{"compound": "Zr2BN", "space_group": "Cmcm", "system": "(001) surface, 8.0 Å film", "method": "HSE06", "remark": "doubtful: it includes the strain energy of another functional's geometry", "surface energy per unit area [J m-2]": 2.74}
{"compound": "Ti6PtTe2", "space_group": "P-62m", "system": "neutral Ti vacancy (11-fold site), 27-atom cell, from the pure elements", "method": "PET-MAD-S 1.6 (machine-learned potential)", "E_form [eV]": 1.38}
{"compound": "Cs2BaSrTe2F2", "space_group": "P4mm", "method": "PBEsol", "remark": "doubtful", "average high-frequency dielectric constant": 5.095, "long-wavelength refractive index n∞ averaged over polarisation directions": 2.257}
{"compound": "Ba5Nb4O15", "space_group": "P-3m1", "method": "optB88-vdW", "E_f [eV/atom]": -3.33}